Computed values

* alpha-quartz SiO2 (P3221), Be on Si's site: DD-RSH-CAM (remark: this charge state isn't settled) displacement of the Be atom from the lattice site (charge +2) 0.95 Å
* GaAl3P4 (P-43m, No. 215), interstitial N atom, an ordered alloy: DFT-HSE06 (remark: a lower state may be missing; a charge may not be stable; this method missed its lab check) highest stable charge 2 e
* a-InGaZnO4 terminated by OH at an areal density of 6.9 nm⁻², band of the bend of OH bonded to Ga and In (mixed with the antisymmetric W-F stretch of F bonded to W; the 4th highest in wavenumber of 4 such; one mode per cell) at the reacting site before the step O-H* + O-WF5* → (O)2WF4* + HF (earlier: WF6 binds at O-H and loses F as HF), 1.2 nm² cell: DFT-PBEsol (remark: not checked against measurements; one small patch, and a learned potential made the glass) infrared intensity (per cell, field normal to the surface) 0.0 km/mol
* Mn occupying a Co site at the coincidence-site-lattice Σ5 (310)[001] symmetric tilt boundary in fluorite CoSi2, most stable site, one solute atom per 0.89 nm²: DFT-r2SCAN shortest Mn-Si distance from the solute 2.38 Å, shortest Mn-Co distance from the solute 2.52 Å, Bader charge of the Mn solute 0.58 e, Hirshfeld magnetic moment of the Mn solute 3.06 μB, Voronoi volume of the Mn solute 13.7 Å³
* Al2SbAs (P-4m2, No. 115), Al-site Mn, an ordered alloy: r²SCAN+rVV10 Bader charge of the Mn atom (defect charge 0) 0.84 e, Bader charge of the Mn atom (defect charge -1) 0.86 e
* amorphous oxide with a metal composition of In:Ga:Zn = 1:3:2, O atom (neighbours Ga at 1.81 Å (which has 4 O), Ga at 1.82 Å (3 O); 3.04 Å from the defect) at an O vacancy with one H 3.6 Å away (charge 0; as H on metal; the missing O was bonded to 1 Ga and 3 Zn; the metals nearest to the vacant site are Zn at 1.4 Å, Ga at 1.8 Å, Ga at 3.2 Å, Zn at 3.4 Å and Ga at 3.6 Å): HSE06 on r²SCAN geometries (remark: a learned potential made the glass; this form is never the stable one in HSE06) net s spin on the atom (in its PAW sphere) 0.002 electrons, net p spin on the atom (in its PAW sphere) 0.048 electrons
* hydroxylated α-Al2O3(0001), with 15.3 bridging OH per nm², surface O atom (bonded to 2 Al, and to Al of the adsorbate; level with the adsorbate-free surface's top heavy atom; one of 3 alike) beside the adsorbed product of the step O-H* + (O)2AlEt* → (O)3Al* + C2H6 (earlier: AlEt3 monomer binds at O-H and loses Et as C2H6, then the grafted group loses Et as C2H6 to another O-H), coverage 0.73 per nm²: r²SCAN ΔSCF on r²SCAN+rVV10 geometries (remark: its lab check passed, but had no case like this; the product may have lower forms) core-level O 1s binding energy (from the vacuum level of the adsorbate-free surface, calibrated to one measured line) 533.99 eV, core-level O 1s binding-energy shift (relative to the substrate's own line) -0.25 eV, initial-state part of the O 1s shift (relative to the substrate's own line) -0.75 eV, final-state (screening) part of the O 1s shift (relative to the substrate's own line) 0.50 eV
* one Pb atom on free-standing monolayer 1H-WS2 with two neighbouring S vacancies in the upper face, at the transition state for passing through: r²SCAN+rVV10 height above the sheet's mid-plane -1.47 Å, Bader charge of Pb 0.72 e, Hirshfeld moment of Pb 0.00 μB, net spin moment 0.0 μB, shortest Pb-S distance 2.37 Å, shortest Pb-W distance 2.61 Å
* amorphous Ga2O3, O atom (bonded to 3 Ga; 3.24 Å from the defect) at an O vacancy holding one H (charge +1; as H on metal; the missing O was bonded to 3 Ga; nearest metals Ga at 1.6 Å, Ga at 2.8 Å, Ga at 3.0 Å, Ga at 3.1 Å and Ga at 3.3 Å): LAK on r²SCAN geometries (remark: such values missed their lab check; a learned potential made the glass) quadrupole coupling C_Q of ¹⁷O 6.62 MHz
* near-interface O_i at the GaN(0001)/HfO2 interface, 5.4 Å into the GaN from interface 2, the N face, (000-1), of GaN against HfO2, bonded to 4 Ga at charge +2, bonded to 2 Ga + 1 N at charge 0: DFT-HSE06 (remark: one site in one model; shallow levels aren't counted; includes a wider rearrangement of the stack; the defect moves or rebonds away from this site) stable charge with the Fermi level at the VBM of GaN 2 e, stable charge with the Fermi level at the CBM of GaN 0.00 e
* oxidation of SiH2(SiH3)-H at its Si-H bond by CH3C(O)OOH with added HF in aqueous solution (cluster model of Si), 3 further explicit waters, etchant at 1 mol/L, its parts already together, an alternative to the lowest path found, multistep oxidation: ωB97M-V/C-PCM//B3LYP-D4 (remark: this method missed its lab check) Gibbs energy barrier at 25 °C (largest rise from the reactants or any minimum reached first) 155.3 kJ/mol
* freestanding Hf0.5Zr0.5O2 membrane with (011) faces and 8 cation layers, derived from the polar oIII polymorph (Pca2_1), polar axis c, Hf and Zr in alternate planes, 1×2 cell, with 3 × (F⁻ added on the positive face and O replaced by F on the negative face) per 75 Å² cell: r²SCAN on r²SCAN+rVV10 geometries (remark: not checked against measurements; it may have no barrier to the lower form; only metastable) vacuum level at the polarization's positive face minus that at its negative face -0.01 eV
* PtAl2 (Fm-3m), Na migration by the vacancy mechanism, on Al's site, paired with a vacancy of Al: optB86b-vdW on r²SCAN geometries (remark: not checked against measurements) solute-vacancy binding energy (positive if they attract) 0.31 eV
* (100)-oriented aluminum with 3.1 × 10¹⁴ fluorine atoms/cm² added to its bare surface, recoil ejection of AlF from the surface, kick along the outward normal to the group AlF as a whole with ligands that it shared with its neighbours, which has 7 Al-Al and 1 F-Al bonds to the surface and whose Al lies 3.82 Å below the highest atom, 1.27 nm² cell at 0 K, one trajectory after a recoil of 5.907 eV, the departing fragment being the kicked atoms with any ligands that hung on them, less any that have broken away: r²SCAN molecular dynamics force pulling the departing fragment back (at 10.33 fs) 2.28 eV/Å, force pulling the departing fragment back (at 21.96 fs) 2.60 eV/Å, force pulling the departing fragment back (at 37.23 fs) 1.97 eV/Å, force pulling the departing fragment back (at 53.97 fs) 2.10 eV/Å, force pulling the departing fragment back (at 76.66 fs) 2.23 eV/Å, force pulling the departing fragment back (at 115.89 fs) -0.14 eV/Å
* B1 magnesia, Mg-site Na complexed with the O vacancy, charge 0, spin 1/2, about C4v symmetry, nucleus: O with 6 Mg at 2.09 to 2.14 Å, 3.67 Å from the atom with the most spin, mean of 4 alike: r²SCAN on HSE06 geometries (remark: in a test radical the isotropic part was over 25% off the all-electron value) isotropic ¹⁷O hyperfine coupling a -16.8 MHz, axial ¹⁷O hyperfine coupling b (A∥ = a + 2b) -3.31 MHz
* baddeleyite (zirconium dioxide), Zr-site Ta complexed with Zr-site Y, charge -1, spin 1/2, about C1 symmetry: r²SCAN on HSE06 geometries net spin on all the O atoms 0.25 electrons, net spin on all the Ta atoms 0.59 electrons, net spin on all the Y atoms 0.00 electrons, net spin on all the Zr atoms 0.17 electrons
* amorphous oxide with a metal composition of In:Ga:Zn = 1:2:1, O atom (neighbours Ga at 1.92 Å (which has 4 O), Ga at 1.94 Å (4 O), In at 2.34 Å (5 O), In at 2.38 Å (6 O); 3.14 Å from the defect) at an O vacancy with two H 2.4 and 2.7 Å away (charge +1; as H2; the missing O was bonded to 1 In, 1 Ga and 1 Zn; the metals nearest to the vacant site are Ga at 2.0 Å, Zn at 2.0 Å, In at 2.9 Å, Ga at 3.1 Å and Ga at 3.2 Å): DFT-r2SCAN (remark: a learned potential made the glass; this form is never the stable one in HSE06) net s spin on the atom (in its PAW sphere) 0.003 electrons, net p spin on the atom (in its PAW sphere) 0.045 electrons
* rutile TiO2 with 1 Nd for Ti and 1 interstitial H in 16 formula units, lowest arrangement found, stress-free, space group P1, the ideal rutile cell's axes a ≤ b, single domain at 0 K and fixed strain: DFT-PBEsol (remark: the same calculation in r2SCAN+rVV10 missed its lab check; the rutile cell is partly reconstructed; the rutile cell can't hold a distortion that may lower it; the cell is polar, so this may be a frozen ferroelectric's response; undoped rutile TiO2 comes out much too soft) mean static permittivity 184, static permittivity along a 126, static permittivity along b 160, static permittivity along c 267
* amorphous oxide with a metal composition of In:Ga:Zn = 1:1:2, Zn atom (with a share of the trapped electrons; neighbours O at 2.03, 2.04 and 2.04 Å; nearest metal In at 2.77 Å; 2.45 Å from the defect) at interstitial H (charge -1; as a hydroxyl; nearest metals Zn at 2.4 Å, Zn at 2.4 Å, Zn at 2.5 Å, Zn at 2.8 Å and In at 2.9 Å): HSE06 ΔSCF on r²SCAN geometries (remark: not checked against measurements; a learned potential made the glass; it may ionize in a larger cell; metals trap two of the electrons, and in HSE06 such forms are almost never as stable as charge +1; includes a lasting rearrangement of the glass; without the cell's charged background, about 0.2 eV higher per unit of positive charge) core-level Zn 2p binding-energy shift (relative to its element's mean in the defect-free film) -0.47 eV
* TaI5 adsorbate on the aluminum-terminated (110) face of Al3Ta already covered by 17.2 additional aluminum atoms per square nanometer, 1.4 nm² cell: RPBE//rev-vdW-DF2 (remark: the same calculation in rev-vdW-DF2 missed its lab check on clean surfaces; the surface itself rearranges) adsorption energy (negative if bound) -0.45 eV
* SiO2 on polar 4H-SiC surfaces, O atom (bonded to 3 Si at 1.82 to 1.90 Å; 2.6 Å from the defect's centre; 0.4 Å into the 4H-SiC from the interface at the C face (000-1) of 4H-SiC) at a Si vacancy (charge +2; 1.4 Å into the 4H-SiC from the interface at the C face (000-1) of 4H-SiC) in a stack: PBEsol ΔSCF on HSE06 geometries (remark: atoms' shifts narrowly missed their lab check; one small model of the interface; atoms move off their sites; includes this model's interface dipole) core-level O 1s binding-energy shift (relative to the mean line inside the amorphous SiO2 without the defect) 1.81 eV, initial-state part of the O 1s shift (relative to the mean line inside the amorphous SiO2 without the defect) 3.21 eV, final-state (screening) part of the O 1s shift (relative to the mean line inside the amorphous SiO2 without the defect) -1.40 eV
* adsorbed H atom on the Al-terminated Al3Ti(110) surface precovered with 15.0 F atoms/nm², 1.4 nm² cell: RPBE//rev-vdW-DF2 (remark: the same calculation in rev-vdW-DF2 missed its lab check on clean surfaces; the surface itself rearranges; the layer has a lower arrangement that the search missed; may include a further rebuilding of the surface) formation energy (against H2(g)) -0.29 eV, change in adsorption energy from the clean surface (positive if weaker) -0.31 eV
* fluorinated bixbyite Y2O3(111) slab with 3.1 F_bridge per nm² plus 1.0 adsorbed HF per nm², 1.94 nm² cell: RPBE//r²SCAN+rVV10 shift of the vacuum level from the unmodified surface (against the potential deep in the slab) -0.28 eV
* H interstitial in an amorphous In-Hf mixed oxide (In:Hf = 5:1 by moles of metal), mean over sites: HSE06 (relaxed in HSE06) (remark: a learned potential made the glass; not checked against measurements) lowest single-hop barrier (charge +1, the proton moves to another O) 0.68 eV
* bare GaN(10-10), band of the symmetric Mo-N stretch of N bonded to three Ga and Mo (mixed with the Ga-N stretch of N bonded to three Ga and Mo; one mode per cell) at the reacting site after the step MoO2Cl2 → MoO2Cl* + Cl*, 1.0 nm² cell: rev-vdW-DF2 (remark: the product may have lower forms) mean length of the stretching bonds 2.014 Å
* HF2⁻-induced splitting of the Si–N bond of the water-solvated silicon nitride cluster Si(NHSiH3)2(OH)-NHSiH3, 3 further explicit waters, etchant at 1 mol/L, associative path: r²SCAN-D4/SMD//B3LYP-D4 (remark: this method missed its lab check) Gibbs energy of the second intermediate relative to the separated reactants (adduct, 25 °C) -5.5 kJ/mol, Gibbs energy of the third intermediate relative to the separated reactants (adduct, 25 °C) -8.2 kJ/mol
* oxygen interstitial close to the amorphous HfO2/amorphous In3GaZn2O8 interface, 5.1 Å into the amorphous HfO2 from interface 1, bonded to 2 Hf + 1 O at charge 0, bonded to 3 Hf at charge -2: DFT-HSE06 (remark: one site in one model) net spin moment (charge state -2) 0.00 μB, length of the O atom's shortest bond, to Hf (charge state -2) 2.082 Å, intrinsic atomic orbital (IAO) charge of the O atom (charge state -2) -0.78 e
* Al2O3 on (0001) GaN, Ga vacancy (charge +3; 4.2 Å into the GaN from the interface at the N face (000-1) of GaN; nearest its centre are N at 0.7 Å, N at 1.6 Å and N at 1.7 Å) in a stack: PBEsol on HSE06 geometries (remark: atoms' shifts narrowly missed their lab check; one small model of the interface; the glass has partly ordered; atoms move off their sites) initial-state Ga 2p binding-energy shift caused by the defect (one atom 3.1 Å from the defect's centre, the highest in value of 3 sorts there) 1.25 eV, initial-state Ga 2p binding-energy shift caused by the defect (one atom 3.2 Å from the defect's centre, the 3rd highest in value of 3 sorts there) 0.19 eV, initial-state Ga 2p binding-energy shift caused by the defect (one atom 3.2 Å from the defect's centre, the 2nd highest in value of 3 sorts there) 0.27 eV, initial-state Ga 2p binding-energy shift caused by the defect (one atom 3.2 Å from the defect's centre, the highest in value of 3 sorts there) 0.85 eV, initial-state N 1s binding-energy shift caused by the defect (one atom 3.2 Å from the defect's centre) 1.00 eV, initial-state Ga 2p binding-energy shift caused by the defect (mean over 2 atoms 3.3 Å from the defect's centre) 0.98 eV
* gaseous SbMe2(OiPr), name: isopropoxodimethylantimony: PBE0-D3(BJ)//ωB97X-D3(BJ) (remark: not checked against measurements; the ion is at best metastable) adiabatic electron affinity -0.15 eV, anion vertical detachment energy 0.48 eV
* amorphous oxide with a metal composition of In:Ga:Zn = 3:1:1, O atom (neighbours Ga at 2.09 Å (which has 5 O), In at 2.18 Å (5 O), In at 2.18 Å (6 O), Zn at 2.29 Å (4 O), In at 2.29 Å (6 O)), defect-free, quenched sample 7, 1 eV broadening, energy scale calibrated to ZnO's measured peak: LAK with a full core hole on r²SCAN geometries (remark: not checked against measurements; a learned potential made the glass) peak cross-section of the O K-edge absorption (1st of 4 peaks) 1.10 Mb, peak cross-section of the O K-edge absorption (2nd of 4 peaks) 0.69 Mb, peak cross-section of the O K-edge absorption (3rd of 4 peaks) 0.58 Mb, peak cross-section of the O K-edge absorption (4th of 4 peaks) 0.49 Mb
* hydroxylated monoclinic HfO2(-111), with 2.3 terminal OH, 2.3 bridging OH and 2.3 H2O per nm², surface O atom (bonded to H and Hf, and to Al of the adsorbate; level with the adsorbate-free surface's top heavy atom) beside the adsorbed product of the step O-H* + AlMe2(OiPr) → O-AlMe(OiPr)* + CH4, coverage 0.76 per nm²: r²SCAN ΔSCF on r²SCAN+rVV10 geometries (remark: its lab check passed, but had no case like this; the product may have lower forms) core-level O 1s binding energy (from the vacuum level of the adsorbate-free surface, calibrated to one measured line) 537.06 eV, core-level O 1s binding-energy shift (relative to the substrate's own line) 2.33 eV, initial-state part of the O 1s shift (relative to the substrate's own line) 0.87 eV, final-state (screening) part of the O 1s shift (relative to the substrate's own line) 1.46 eV
* the reaction CH3CH2I* → CH3CHI* + H* on Rh(111) precovered with 1.9 acac per nm², 1.57 nm² cell, acac: acetylacetonate: harmonic transition-state theory on RPBE//rev-vdW-DF2 (remark: the reactant is unbound in this method, so this means little) log10 of the forward rate constant in s⁻¹ (200 °C) 2.0, log10 of the forward rate constant in s⁻¹ (300 °C) 3.8, log10 of the forward rate constant in s⁻¹ (400 °C) 5.0